| Compound | Symmetry | Case | Functional | Magnetic moment [μB per atom] |
|---|---|---|---|---|
| Sn₂Mn₂Sr | I4/mmm | - | PBEsol+SOC | 0.00 |
| Ni₆SiGa | P4/mmm | - | WC | 0.10 |
| CoCu₂Ba₂O₂Se₂ | I4/mmm | - | r2SCAN+SOC | 0.24 |
| Co3AsTe4 | I-42m | - | HSE12s | 1.00 |
| SnMn | P2₁3 | lattice fixed to that of MnGe | LDA | 1.01 |
| HgZn₃Ti₄ | I4/mmm | - | PBEsol | 0.15 |
| Au₅Ag₃V₂ | Amm2 | - | AM05 | 0.02 |
| OsHBr₆ | C2/m | at 2 GPa | rVV10 | 0.00 |